* PtCoAl (C2/m, no. 12): DFT (PBEsol) mean bond length between the Al site and its 12 nearest neighbours 2.648 Å
* AgCuAl4 (C2/m, no. 12): r2SCAN meta-GGA mean bond length between the Al site and its 12 nearest neighbours 2.796 Å
* AlCu6 (C2/m): DFT (PBEsol) mean bond length between the Al site and its 12 nearest neighbours 2.567 Å